DFT results

rhombohedral Nb2O3F3 (R-3m, rhombohedral), element: Nb / r2SCAN, initial state alone / mean initial-state estimate of the Nb 3d5/2 binding energy: 205.82 eV / range of the initial-state estimates of Nb 3d5/2 over the sites: 0.00 eV